Calculated properties

Within HSE06 + Boltzmann transport with a constant mean free path, Pd2PbBi [Cm] (r2SCAN structure, axes c < a < b) (remark: not checked against measurements) is found to have a transverse orbital magnetoresistance Δρ/ρ at Bλ = 100 T nm (averaged over three axes) of 2.7 %, a transverse orbital magnetoresistance Δρ/ρ at Bλ = 1000 T nm (averaged over three axes) of 54 %, an orbital LMR at B × MFP = 100 T nm (mean of three axes) of 1.3 % and an orbital LMR at B × MFP = 1000 T nm (mean of three axes) of 25 %.

Within HSE06 + Boltzmann transport with a constant mean free path, zeta′-SnAu₅ (r²SCAN geometry) (remark: not checked against measurements) is found to have a transverse orbital magnetoresistance Δρ/ρ at Bλ = 100 T nm (averaged over three axes) of 2.1 %, a transverse orbital magnetoresistance Δρ/ρ at Bλ = 1000 T nm (averaged over three axes) of 50 %, an orbital LMR at B × MFP = 100 T nm (mean of three axes) of 1.1 % and an orbital LMR at B × MFP = 1000 T nm (mean of three axes) of 31 %.

Within r2SCAN + Boltzmann transport with a constant mean free path, Ni5Sb2 [C2/m] (r2SCAN structure, axes b < c < a) (remark: not checked against measurements) is found to have a transverse orbital magnetoresistance Δρ/ρ at Bλ = 100 T nm (averaged over three axes) of 3.8 %, a transverse orbital magnetoresistance Δρ/ρ at Bλ = 1000 T nm (averaged over three axes) of 74 %, an orbital LMR at B × MFP = 100 T nm (mean of three axes) of 2.2 % and an orbital LMR at B × MFP = 1000 T nm (mean of three axes) of 32 %.

CsCl-type TlY (r²SCAN geometry) was studied in LAK + Boltzmann transport with a constant mean free path (remark: not checked against measurements), where its transverse orbital magnetoresistance Δρ/ρ at Bλ = 100 T nm (averaged over three axes) equals 0.68 %, its transverse orbital magnetoresistance Δρ/ρ at Bλ = 1000 T nm (averaged over three axes) equals 38 %, its orbital LMR at B × MFP = 100 T nm (mean of three axes) equals 0.39 % and its orbital LMR at B × MFP = 1000 T nm (mean of three axes) equals 17 %.